Q: What does rev-vdW-DF2 give for individual Pb atom on a free-standing 1H-TaS2 monolayer in which O occupies one S site of the upper S plane (at the transition state for passing through)?
A: The Δz from the sheet mid-plane (positive upward) is 0.88 Å, the Bader charge of Pb is 0.46 e, the Hirshfeld magnetic moment of Pb is 0.00 μ_B, the net magnetic moment (spin) is 0.0 μ_B, the nearest-neighbor Pb–S distance is 2.58 Å and the nearest-neighbor Pb–Ta distance is 2.94 Å.

Q: What does r2SCAN+rVV10 give for one F atom on free-standing monolayer h-BN with a Stone–Wales defect (the relaxed defect's two sides differ, and one is called the upper, where it lands from below) (remark: the atom heals the defect)?
A: The z − z_mid (height above the sheet's mid-plane) is -2.00 Å, the Bader charge on F is -0.85 e, the local moment of F in the PAW sphere is 0.06 μ_B, the nearest-neighbour F(guest)–B(sheet) separation is 1.37 Å, the largest sheet-atom displacement is 0.80 Å and the net spin moment is 1 μ_B.

Task: estimate the r2SCAN+rVV10 result for individual Bi atom on a free-standing 1H-MoTe2 monolayer in which O occupies one Te site of the upper Te plane (where it lands from below) (remark: this method missed its lab check).
Answer: Δz from the sheet mid-plane (positive upward) -4.73 Å

Task: estimate the r2SCAN+rVV10 result for one Pt atom on free-standing monolayer 1H-MoS2 with one S vacancy in the upper face, at 4% biaxial tension (at the transition state for passing through).
Answer: Δz from the sheet mid-plane (positive upward) -1.98 Å, Bader charge of Pt -0.11 e, Hirshfeld magnetic moment of Pt 0.00 μ_B, net magnetic moment (spin) 0.0 μ_B, nearest-neighbor Pt–S distance 2.15 Å and nearest-neighbor Pt–Mo distance 2.47 Å

Task: estimate the r2SCAN+rVV10 result for single Hf atom on suspended h-BN monolayer containing one Stone-Wales (5-7-7-5) defect (at the transition state for passing through) (remark: the atom heals the defect).
Answer: Δz from the sheet mid-plane (positive upward) 2.17 Å, Bader charge of Hf 0.60 e, Hirshfeld magnetic moment of Hf 1.26 μ_B, net magnetic moment (spin) 2 μ_B, nearest-neighbor Hf–N distance 2.37 Å and nearest-neighbor Hf–B distance 2.55 Å

Q: What does r2SCAN+rVV10 give for single Pb atom on S-deficient freestanding monolayer 1H-WS2, two neighbouring S atoms removed from the top surface (where it lands from below) (remark: this method missed its lab check)?
A: The Δz from the sheet mid-plane (positive upward) is -3.83 Å.